Computed values

Within r2SCAN+rVV10, the reaction C3H9OSi* + H2O → C3H10OSi + OH* at a full inhibitor layer of hexamethyldisilazane (bound by SiMe3(NHSiMe3) + H* → SiC3H9* + SiC3H11N; 2.5 per nm²) on amorphous HfO2 with 6.7 OH per 100 Å² of surface (in-plane cell area 1.19 nm²) (remark: one patch of a glass that a learned potential made) is found to have a Bader charge of the reacting Hf atom at the transition state of 2.76 e and a Bader charge of the reacting H atom at the transition state of 0.64 e. Within r2SCAN+rVV10, the reaction O-HfCl3* + H2O + H2O → O-HfCl2(OH)* + HCl + H2O (co-reactant's ligand exchange; following O-H* + HfCl4 → O-HfCl3* + HCl; the grafted Hf is bonded to one O and one OH of the surface) on α-cristobalite SiO2(101) with 4.9 single silanols per nm² (1.63 nm² cell) (remark: the saddle may be that of another motion) is found to have a Bader charge of the reacting Hf atom at the transition state of 2.62 e and a Bader charge of the reacting Cl atom at the transition state of -0.68 e. Within r2SCAN+rVV10, the reaction HfCpCl3 → Hf(C5H5)Cl2* + Cl* (HfCpCl3 = trichloro(cyclopentadienyl)hafnium) at a full inhibitor layer of acetylacetone (enol) (bound by Hacac → C5H7O2* + ½ H2; 2.5 per nm²) on Ru(0001) (clean surface) (in-plane cell area 1.57 nm²) (remark: the inhibitors move aside, over an unknown barrier) is found to have a Bader charge of the reacting Hf atom at the transition state of 2.20 e and a Bader charge of the reacting Cl atom at the transition state of -0.60 e. Within r2SCAN+rVV10, the ligand transfer F* + Si(CH3)4 → CH3* + SiF(CH3)3, which hands CH3 to a top Hf atom (originally bonded to 6 F) on (100) surface of HfF4 (1.52 nm² slab cell) is found to have a Bader charge of the reacting Hf atom at the transition state of 2.84 e, a Bader charge of the reacting F atom at the transition state of -0.79 e, a Bader charge of the reacting Si atom at the transition state of 2.85 e and a Bader charge of the reacting C atom at the transition state of -0.55 e.